DFT results

Q: What does r²SCAN give for ZrNbAl₆ (space group Fm-3m, cubic)?
A: The magnetic moment is 0.00 μB/atom.

Q: What does r²SCAN give for LiAgIn₂Te₄ (space group I-42m, tetragonal)?
A: The magnetic moment is 0.00 μB/atom.

Q: What does r²SCAN give for ZrTaB4 (space group R-3m)?
A: The magnetic moment is 0.00 μB/atom.

Task: estimate the r²SCAN result for Ba₆V₄SeS₁₅ (space group Cc, monoclinic).
Answer: magnetic moment 0.00 μB/atom